Compound & Symmetry & expt. & Functional & Remark & Energy of formation [eV per atom] \\
\hline
Al6As5N & P31m & - & PBEsol & - & -0.52 \\
Hf2SnPbO8 & C2 & - & revTPSS & doubtful: it includes the strain energy of another functional's geometry & -2.35 \\
tetragonal TiIrCu & I4mm, #107 & - & r2SCAN-L & - & -0.52 \\
monoclinic Sr$_2$RuHgO$_6$ & C2/m, #12 & - & HSE06 & - & -1.52 \\
trigonal Cu$_2$Ag & P$\bar{3}$m1, #164 & - & PBEsol & - & 0.13 \\
ordered Cd0.5Hg0.5MnTe2 & P3m1, No. 156 & - & SCAN & not the ground state; doubtful: it includes the strain energy of another functional's geometry & -0.38 \\
orthorhombic lanthanum bromide & Cmcm, #63 & LaBr3 (P63/m): formation enthalpy -907.09 kJ/mol (298 K) & optB86b-vdW & - & -2.36 \\
cubic SrSn$_3$Se$_4$ & Pm$\bar{3}$m, #221 & - & r2SCAN & - & -0.88 \\